Calculated properties

| Compound | Space group | Functional | Result | experiment |
|---|---|---|---|---|
| BaNiO2 | Cmcm | r2SCAN+U | volumetric mass density 6.03 g/cm3; decomposition energy (negative if stable) 22 meV/atom | - |
| rhombohedral sodium hydrogen difluoride (NaHF2) | R-3m | PBE | volumetric mass density 2.06 g/cm3; decomposition energy (negative if stable) -53 meV/atom; energy of cohesion 3.67 eV atom⁻¹ | density = 2.14 g/cm³ |
| monoclinic lutetium chloride (LuCl3) | C2/m | r2SCAN | volumetric mass density 3.86 g/cm3; decomposition energy (negative if stable) -1152 meV/atom; energy of cohesion 4.62 eV atom⁻¹ | density = 4 g/cm³ |
| tetragonal SrRu2Ge2 | I4/mmm | r2SCAN | volumetric mass density 7.50 g/cm3; decomposition energy (negative if stable) -101 meV/atom; density of states at the Fermi energy 0.36 per eV per atom | - |
| orthorhombic CdPt(CN)4 | Immm | r2SCAN | volumetric mass density 3.76 g/cm3; decomposition energy (negative if stable) 251 meV/atom; energy of cohesion 5.47 eV atom⁻¹ | - |
| rhombohedral ordered Na0.5Li0.5BO2 | R3 | r2SCAN+rVV10 | volumetric mass density 2.51 g/cm3; decomposition energy (negative if stable) 57 meV/atom; energy of cohesion 5.82 eV atom⁻¹ | - |
| Cr2V8O11 | P-1 | r2SCAN+U | volumetric mass density 5.34 g/cm3 | - |
| Li4TiS4 | P63mc | r2SCAN+D4 | volumetric mass density 2.05 g/cm3 | - |